RPBE-D3//r2SCAN+rVV10 run on Si(OEt)4 adsorbed on Si(100)-(2×1), with one F on each dimer atom, coverage 0.85 per nm², intact (remark: not checked against measurements; at best metastable, as a reacted form is lower in r2SCAN+rVV10) finished: adsorption energy E_ads (negative = exothermic) = -0.32 eV
optB88-vdW//rev-vdW-DF2 run on surface-bound CO2 on (10-11)-oriented hexagonal MoSi2 with silicon termination (remark: the same calculation in rev-vdW-DF2 missed its lab check) finished: E_ads (negative if bound) = -0.61 eV, formation energy referenced to gas-phase H2O, CH4 and H2 = 1.26 eV
r2SCAN+rVV10 run on NMe3 adsorbed on Ru(0001), with a full layer of H in fcc hollows, coverage 0.99 per nm², intact (remark: not checked against measurements) finished: adsorption energy E_ads (negative = exothermic) = -0.70 eV
ωB97M-V//r2SCAN+rVV10 run on Al(tBu)3 adsorbed on α-cristobalite SiO2(101) with 4.9 single silanols per nm², not dissociated, surface concentration 0.61E14 cm-2 (remark: the same calculation in r2SCAN+rVV10 missed its lab check) finished: adsorption energy E_ads (negative = exothermic) = -1.59 eV
RPBE-D3//r2SCAN+rVV10 run on atomic H adsorbed on bare hexagonal La2O3(0001), coverage 0.83 per nm² (remark: not checked against measurements) finished: adsorption energy E_ads (negative = exothermic) = -0.65 eV, ΔE_ads relative to ½ H2(g) = 1.64 eV
RPBE-D3//r2SCAN+rVV10 run on In(acac)3 adsorbed on amorphous InGaZnO4 with 6.9 OH per nm², not dissociated, surface concentration 0.43E14 cm-2 (remark: not checked against measurements; partly dissociated, with a bond stretched by over 18%; one small patch, and a learned potential made the glass; the surface is metastable, as it has a lower form; a bond of the surface opens) finished: adsorption energy E_ads (negative = exothermic) = -1.76 eV
rev-vdW-DF2//r2SCAN+rVV10 run on HfCl4 adsorbed on bare NiO(100), coverage 0.73 per nm², intact (remark: not checked against measurements; no Hubbard U) finished: adsorption energy E_ads (negative = exothermic) = -2.65 eV
r2SCAN+rVV10 run on SiH3(NMe2) adsorbed on θ-TaN(0001), with a full layer of NH in the places of the next N, coverage 1.12 per nm², intact (remark: not checked against measurements; an idealized termination) finished: adsorption energy E_ads (negative = exothermic) = -0.49 eV
rev-vdW-DF2 run on CF2 adsorbed on bare RuAl(110), coverage 1.00 per nm², intact (remark: the same calculation in r2SCAN+rVV10 missed its lab check; at best metastable, as a reacted form is lower in r2SCAN+rVV10) finished: adsorption energy E_ads (negative = exothermic) = -2.89 eV
r2SCAN+rVV10//rev-vdW-DF2 run on SiH3Br/W(110) adsorption system (remark: the same calculation in rev-vdW-DF2 missed its lab check; some starts fell apart, so it may be short-lived) finished: E_ads (negative if bound) = -3.25 eV, formation energy referenced to gas-phase SiH4, HBr and H2 = -4.02 eV
rev-vdW-DF2 run on adsorbed Si2H6 on Mo(110) with preadsorbed F at 10.7 atoms/nm², supercell area of 1.12 nm² (remark: this method missed its lab check on clean surfaces; the layer rearranges into a higher form than its reference, and a lower one may exist; an adsorbed state may be short-lived; it may split as it lands; the layer has a lower arrangement that the search missed) finished: E_ads (negative if bound) = -0.61 eV
r2SCAN+rVV10 run on BuOH adsorbed on TiN(111), with a full layer of O in the places of the next N, and H on one O in three, coverage 1.08 per nm², intact (remark: not checked against measurements; an idealized termination) finished: adsorption energy E_ads (negative = exothermic) = -0.97 eV
HSE06-D3//r2SCAN+rVV10 run on CH2 adsorbate on a bare m-HfO2(-111) slab, not dissociated, surface concentration 0.76E14 cm-2 (remark: not checked against measurements; a bond of the surface opens) finished: adsorption energy E_ads (negative = exothermic) = -3.26 eV
ωB97M-V//r2SCAN+rVV10 run on NMe3 adsorbed on 4H-SiC(0001), with one OH on each top Si atom, coverage 1.02 per nm², intact (remark: not checked against measurements; an idealized termination) finished: adsorption energy E_ads (negative = exothermic) = -0.59 eV
rev-vdW-DF2//r2SCAN+rVV10 run on trimethylchlorosilane adsorbed on clean GaN(10-10), not dissociated, surface concentration 1.01E14 cm-2 (remark: not checked against measurements; at best metastable, as a reacted form is lower in r2SCAN+rVV10) finished: adsorption energy E_ads (negative = exothermic) = -0.79 eV
ωB97M-V//r2SCAN+rVV10 run on InMe3 adsorbed on hydroxylated α-Al2O3(0001), with 15.3 bridging OH per nm², not dissociated, surface concentration 0.73E14 cm-2 (remark: not checked against measurements) finished: adsorption energy E_ads (negative = exothermic) = -1.30 eV
vdW-DF2 run on RuCp2 adsorbed on bare RuO2(110), coverage 0.85 per nm², intact (remark: the same calculation in r2SCAN+rVV10 missed its lab check) finished: adsorption energy E_ads (negative = exothermic) = -0.94 eV
rev-vdW-DF2 run on GaMe3 adsorbed on Co(0001), with a full layer of H in fcc hollows, not dissociated, surface concentration 1.19E14 cm-2 (remark: not checked against measurements) finished: adsorption energy E_ads (negative = exothermic) = -0.48 eV
r2SCAN+rVV10 run on tBuCOOH adsorbed on bare monoclinic WO3(001), not dissociated, surface concentration 0.92E14 cm-2 finished: adsorption energy E_ads (negative = exothermic) = -1.57 eV
r2SCAN+rVV10 run on GaMe3 adsorbed on hydroxylated rutile SnO2(110), with 4.7 terminal OH and 4.7 bridging OH per nm², not dissociated, surface concentration 0.78E14 cm-2 (remark: not checked against measurements; depends on the slab's thickness) finished: adsorption energy E_ads (negative = exothermic) = -0.87 eV
HSE06-D3//r2SCAN+rVV10 run on N2 adsorbed on a bare Si0.5Ge0.5(100) slab, p(2×2), dimers buckled, not dissociated, surface concentration 0.82E14 cm-2 (remark: the same calculation in r2SCAN+rVV10 missed its lab check; one random arrangement of the alloy) finished: adsorption energy E_ads (negative = exothermic) = -0.12 eV
RPBE//rev-vdW-DF2 run on NiI2 adsorbed on the Si-terminated NiSi2(111) surface (remark: the same calculation in rev-vdW-DF2 missed its lab check) finished: E_ads (negative if bound) = -2.40 eV, formation energy referenced to solid Ni and gas-phase HI and H2 = -2.00 eV
r2SCAN+rVV10 run on CH4 adsorbed on bare Al(111), coverage 0.91 per nm², intact (remark: this method missed its lab check) finished: adsorption energy E_ads (negative = exothermic) = -0.12 eV
RPBE-D3//r2SCAN+rVV10 run on SiH2(NHtBu)2 adsorbed on bare Ge(100), with buckled dimers (p(2×2)), coverage 0.39 per nm², intact (remark: the same calculation in r2SCAN+rVV10 missed its lab check) finished: adsorption energy E_ads (negative = exothermic) = -0.88 eV
rev-vdW-DF2 run on AlH2(Me-amd) adsorbed on Al/Ir-terminated IrAl(110), Me-amd: N,N'-dimethylacetamidinate (remark: this method missed its lab check; a bond is so stretched that an adsorbate may be little more than its pieces) finished: E_ads (negative if bound) = -3.91 eV, formation energy relative to Al(s), CH4(g), NH3(g) and H2(g) = 0.20 eV
HSE06-D3//r2SCAN+rVV10 run on InMe3 adsorbed on a free monolayer of WS2, not dissociated, surface concentration 0.72E14 cm-2 (remark: not checked against measurements) finished: adsorption energy E_ads (negative = exothermic) = -0.85 eV
rev-vdW-DF2//r2SCAN+rVV10 run on CO adsorbed on fluorinated rutile TiO2(110), with 5.2 terminal F and 5.2 bridging F per nm², coverage 0.87 per nm², intact (remark: not checked against measurements; depends on the slab's thickness; the surface is metastable, as it has a lower form) finished: adsorption energy E_ads (negative = exothermic) = -0.11 eV
r2SCAN+rVV10 run on MoCl5/β-Si3N4(0001) with 6.0 F nm⁻² and 6.0 NH nm⁻², not dissociated, surface concentration 0.67E14 cm-2 (remark: not checked against measurements) finished: adsorption energy E_ads (negative = exothermic) = -0.65 eV
r2SCAN+rVV10//rev-vdW-DF2 run on SiF3N(CH3)2 surface species on C54-TiSi2(131) with Si and Ti in the outermost layer (axis lengths a < b < c) (remark: the same calculation in rev-vdW-DF2 missed its lab check) finished: E_ads (negative if bound) = -1.22 eV, formation energy referenced to gas-phase CH4, NH3, SiH4, HF and H2 = -3.87 eV
HSE06-D3//r2SCAN+rVV10 run on SiH2I2 adsorbed on a freestanding MoS2 monolayer with one S vacancy per 16 top-layer S sites, not dissociated, surface concentration 0.72E14 cm-2 (remark: not checked against measurements) finished: adsorption energy E_ads (negative = exothermic) = -0.90 eV
RPBE//rev-vdW-DF2 run on Ni(iPr-dad)2 adsorbed on Al/Ni-terminated NiAl(110), iPr-dad: 1,4-diisopropyl-1,4-diazabutadiene (remark: the same calculation in rev-vdW-DF2 missed its lab check) finished: E_ads (negative if bound) = 0.45 eV, formation energy relative to Ni(s), CH4(g), NH3(g) and H2(g) = 19.95 eV
HSE06-D3//r2SCAN+rVV10 run on acetylacetone (enol) adsorbed on bare bixbyite In2O3(111), not dissociated, surface concentration 0.56E14 cm-2 (remark: at best metastable, as a reacted form is lower in r2SCAN+rVV10) finished: adsorption energy E_ads (negative = exothermic) = -1.91 eV